Calculated properties

Within HSE06 on r²SCAN+rVV10 geometries, a freestanding Hf₀.₅Zr₀.₅O₂ membrane with (100) faces and 8 cation layers, derived from the tetragonal P42/nmc polymorph (indexed on a 3.6 × 3.6 × 5.2 Å cell, Hf and Zr in alternate planes, at +3% biaxial strain, bare) (remark: not checked against measurements; it may have no barrier to the lower form; only metastable; the k-mesh can miss a band edge) is found to have an electron affinity (from the bulk band edge, mean of both faces) of 1.82 eV.
Within one-shot HSE06 on r²SCAN+rVV10 orbitals and geometries, a free-standing (011) slab of monoclinic (P21/c) ZrO₂ with 5 cation layers (bare) (remark: not checked against measurements; the k-mesh can miss a band edge) is found to have an electron affinity (from the bulk band edge, face with the higher vacuum level) of 2.14 eV and an electron affinity (from the bulk band edge, face with the lower vacuum level) of 1.75 eV.
Within one-shot HSE06 on r²SCAN+rVV10 orbitals and geometries, a free-standing (110) film of 8 cation layers cut from polar orthorhombic (Pca21) HfO2 (polar axis c, with 1 NH3 taken up on each face per 36 Å² cell) (remark: not checked against measurements; sensitive to the arrangement of H; the k-mesh can miss a band edge) is found to have an electron affinity (from the bulk band edge, mean of both faces) of 0.81 eV.